Computed values

At the GGA-PBEsol level, rock-salt molybdenum mononitride shows a density of states within about 0.2 eV of the Fermi energy of 0.801 states/eV per atom and a mean Fermi speed of 6.319 10⁵ m/s.
According to GGA-PBE, SiGe5N8 [I-4] (-2% biaxial strain in the (001) plane) (remark: doubtful) has a directionally averaged hole effective mass (harmonic mean) of 1.645 m0.
According to GGA-PBE, Li2MgSi2O6 [R-3] (pressurized to 3 GPa) has a calculated direct gap E_g,dir of 3.966 eV.
At the GGA-PBE level, a sheet of Si2AsP (remark: doubtful) shows an electron affinity χ of 3.95 eV.
At the GGA-PBE level, TiSiC2 [P3m1] shows a frequency of the lowest Γ-point optical mode (negative values denote imaginary frequencies) of 95.00 cm⁻¹, a mean clamped-ion dielectric constant of 12.59 and a polarization-averaged long-wavelength refractive index of 3.548.
According to GGA-PBEsol, Fe3Mn6GeSi2 [P-3m1] (-2.25% biaxial strain in the (0001) plane) has a lattice parameter a of 3.846 Å, a cell parameter along the c axis of 9.778 Å, a ρ_calc of 8.299 g/cc, an average nearest-neighbor distance of 2.362 Å, a distance from manganese to the closest atom in its first coordination shell of 2.358 Å and a largest Mn–ligand distance in the first coordination shell of 2.808 Å.
At the Tersoff (force field) level, high quartz (silica) shows a total-energy difference E − E_C2221 of -11.06 meV per atom.
At the r²SCAN level, ordered Si2.5Ge0.5C2 [P3m1] shows a density of states within about 0.2 eV of the Fermi energy of 0.150 states/eV per atom.